Computed values

Formula	System	Theory	Remark	Result
elementary step Al(CH3)2Cl* → Al(CH3)Cl* + CH3* on θ-CuAl2(001) (Al termination) precovered with 2.2 hexafluoroacetylacetonate (hfac) per nm²	1.83 nm² cell, hfac: hexafluoroacetylacetonate	rev-vdW-DF2	this method missed its lab check on clean surfaces' barriers; the layer rearranges into a lower form than its reference; the layer has a lower arrangement that the search missed; counts from the reactant's rearranged layer; the top may be too high, as its layer is in a higher form than the reactant's; the search may have missed a lower arrangement of the layer	energy barrier for the surface reaction from the adsorbed initial state 0.57 eV
H abstraction step Rh(N,N′-dimethylacetamidinate)(CO)2* → Rh(CH3NC(CH3)NCH2)(CO)2* + H* on rhodium(111) at a C2H5 precoverage of 5.1 nm⁻²	1.57 nm² cell, Me-amd: N,N'-dimethylacetamidinate	optB88-vdW//rev-vdW-DF2	the same calculation in rev-vdW-DF2 missed its lab check on clean surfaces' barriers; a ligand is bound by another atom than usual	energy barrier for the surface reaction from the adsorbed initial state 1.21 eV
NH2NH* → NH2* + NH* on Ir(100)	-	RPBE//rev-vdW-DF2	-	energy barrier for the surface reaction from the adsorbed initial state 0.34 eV
NH2* → NH* + H* over the clean Al-terminated D023-ZrAl3(110) surface	-	optB88-vdW//rev-vdW-DF2	the same calculation in rev-vdW-DF2 missed its lab check	energy barrier for the surface reaction from the adsorbed initial state 1.36 eV
reaction Ru(chd)(CO)3* → Ru(CO)3* + chd* on Al-terminated RuAl(100) precovered with 6.2 CH3 per nm²	1.61 nm² cell, chd: 1,3-cyclohexadiene	rev-vdW-DF2	this method missed its lab check on clean surfaces' barriers; DFT didn't follow the whole path	energy barrier for the surface reaction from the adsorbed initial state 1.05 eV; ETS − E(gas-phase reactant) 0.37 eV
H2O* → OH* + H* on Mo(321) precovered with 7.2 Cl/nm²	1.11 nm² surface supercell	optB88-vdW//rev-vdW-DF2	the same calculation in rev-vdW-DF2 missed its lab check on clean surfaces' barriers	energy barrier for the surface reaction from the adsorbed initial state 0.32 eV; activation energy of the reverse reaction from the separately adsorbed products 1.59 eV; change in transition-state energy from the clean surface, with both energies relative to the gas 0.10 eV
the reaction SiBr2Cl2* → SiBrCl2* + Br* on Si-terminated ZrSi2(021) (axes c < a < b)	-	rev-vdW-DF2	this method missed its lab check; DFT didn't follow the whole path	energy barrier for the surface reaction from the adsorbed initial state 0.18 eV; ETS − E(gas-phase reactant) -0.27 eV
the reaction AlI3* → AlI2* + I* on Al-terminated γ-TiAl(110) precovered with 3.7 CH3CH(CH3)O per nm²	1.37 nm² cell	r²SCAN+rVV10//rev-vdW-DF2	the same calculation in rev-vdW-DF2 missed its lab check on clean surfaces' barriers; the surface itself rearranges; the layer rearranges into a higher form than its reference, and a lower one may exist; it may split as it lands; the saddle has no imaginary mode on a rigid slab; the search may have missed a lower arrangement of the layer; the barrier may be too low, as DFT didn't follow the whole path; an earlier saddle may be higher; the slab's lower magnetic state isn't used	energy barrier for the surface reaction from the adsorbed initial state 0.27 eV
reaction AlH3(N(CH3)3)* → AlH3* + N(CH3)3* on Al/Ni-terminated NiAl(110) precovered with 3.0 (EtCp) per nm²	1.64 nm² surface supercell	rev-vdW-DF2	this method missed its lab check on clean surfaces' barriers; the layer rearranges into a higher form than its reference, and a lower one may exist; only an estimate, as no saddle converged	energy barrier for the surface reaction from the adsorbed initial state 0.65 eV
Hf(NH2)Br* → HfBr* + NH2* on Hf/N-terminated HfN(100)	-	rev-vdW-DF2	this method missed its lab check	energy barrier for the surface reaction from the adsorbed initial state 1.56 eV
the reaction SiHCl3* → SiCl3* + H* on Si-terminated tetragonal MoSi2(112) precovered with 6.5 Br per nm²	1.24 nm² cell	rev-vdW-DF2	this method missed its lab check on clean surfaces' barriers; the surface itself rearranges; the layer rearranges into a lower form than its reference; the layer has a lower arrangement that the search missed; counts from the reactant's rearranged layer; the top may be too high, as its layer is in a higher form than the reactant's	energy barrier for the surface reaction from the adsorbed initial state 1.57 eV
formation of cyclo[CCHCHCHCH]* and O* from cyclo[CCHCH(O)CHCH]* on the Pt(111) facet	-	RPBE//rev-vdW-DF2	-	energy barrier for the surface reaction from the adsorbed initial state 0.95 eV
F atom transfer from adsorbed SiF3I to the Si-terminated Mo5Si3(110) surface, leaving SiF2I*	-	rev-vdW-DF2	this method missed its lab check; the saddle is mainly another motion than the bond's breaking	energy barrier for the surface reaction from the adsorbed initial state 0.96 eV; ETS − E(gas-phase reactant) 0.59 eV
splitting of Ru(acac)* into Ru(CH3C(O)CHC(CH2)O)* and H* on the (10-11) surface of ruthenium	acac: acetylacetonate	r²SCAN+rVV10//rev-vdW-DF2	the same calculation in rev-vdW-DF2 missed its lab check; close to its periodic image, so may depend on the cell's size	energy barrier for the surface reaction from the adsorbed initial state 0.14 eV
chlorine transfer from adsorbed Al(N(CH3)2)Cl to the Al-terminated Ni2Al3(10-11) surface leaving adsorbed Al(N(CH3)2)	-	r²SCAN+rVV10//rev-vdW-DF2	the same calculation in rev-vdW-DF2 missed its lab check	energy barrier for the surface reaction from the adsorbed initial state 0.56 eV
the reaction Co(tmeda)Cl2* → CoCl2* + tmeda* on Si-terminated CoSi2(111) precovered with 5.4 CH3 per nm²	1.49 nm² cell, tmeda: tetramethylethylenediamine	optB88-vdW//rev-vdW-DF2	the same calculation in rev-vdW-DF2 missed its lab check on clean surfaces' barriers; the surface itself rearranges; DFT didn't follow the whole path	energy barrier for the surface reaction from the adsorbed initial state 1.03 eV; change in transition-state energy from the clean surface, with both energies relative to the gas 0.50 eV